DFT results

DFT (r2SCAN) predicts that Al2Ga3InN6 (No. 156) has an a-axis lattice constant of 3.214 Å and a c-axis lattice parameter of 15.76 Å.
DFT-PBEsol predicts that Mn2LaSiN (No. 63) (remark: not the ground state) has an a-axis lattice constant of 3.805 Å, a unit cell dimension b of 10.63 Å, a c-axis lattice parameter of 6.941 Å, a D_calc of 6.879 g cm⁻³, a mean nearest-neighbour distance of 2.096 Å and a shortest interatomic distance d_min of 1.814 Å.